formula  space group  theory  longitudinal acoustic velocity (polycrystalline average) [km/s]  polycrystalline transverse sound velocity [km/s]  Debye temperature from elastic wave velocities [K]
ScAgCu₄  F-43m  PET-OMat-S (machine-learned potential)  4.536  2.277  314.1